DFT results

| Formula | Symmetry | Method | Formation energy per atom [eV atom⁻¹] |
|---|---|---|---|
| Ru2PtSiP | P3m1 | r2SCAN | -0.59 |